Computed values

compound & symmetry & functional & density of states within about 0.2 eV of the Fermi level [states/eV per atom] & mean Fermi velocity [10⁵ m/s] \\
\hline
RhPd & P4/mmm & rVV10 & 1.759 & 3.579 \\